DFT results

monoclinic LiZnTiVN4 [Pc], (10-1) slab by r2SCAN (remark: may be polar) → surface energy 1.71 J/m2
rhombohedral Rb2Na2Sn2Sb2BrCl [R3m], (0001) slab by r2SCAN (remark: may be polar) → surface energy 0.33 J/m2
TlO [R-3m], (0001) surface by r2SCAN → surface energy 0.11 J/m2
rhombohedral BiTe4 [R-3m], (01-18) slab by r²SCAN+rVV10 → surface energy 0.29 J/m2
LaIn3S6 [P21/m], (10-1) surface by r2SCAN → surface energy 0.17 J/m2
CaBi4Nb2O11Te [Pmc21], (100) surface by r2SCAN (remark: may be polar) → surface energy 1.13 J/m2
Ca3WO6 [P21/c], (11-1) surface by r2SCAN → surface energy 1.19 J/m2
Fe2CoAs2P4 [P-1], (001) surface, no spin by r2SCAN → surface energy 1.32 J/m2
trigonal Ti4Sn5O18 [P321], (10-10) slab by r2SCAN → surface energy 1.29 J/m2
Na2Sn2Br3Cl3 [R3], (10-14) surface by r²SCAN+rVV10 → surface energy 0.21 J/m2
tetragonal Mg2Ga4Al [I4/mmm], (100) slab by r2SCAN → surface energy 0.86 J/m2
hexagonal VCoB [P-62m], (21-31) slab by PBEsol → surface energy 3.49 J/m2
rhombohedral SnSb2Te4 [R-3m], (0001) slab by r²SCAN+rVV10 → surface energy 0.16 J/m2
cubic Sc3ZrAu4 [Im-3m], (110) slab by r2SCAN → surface energy 1.27 J/m2
Fe2Se3S [Pc], (21-1) surface, no spin by r²SCAN+rVV10 → surface energy 1.08 J/m2
tetragonal FeCoBe2 [I4/mmm], (112) slab by r2SCAN → surface energy 2.32 J/m2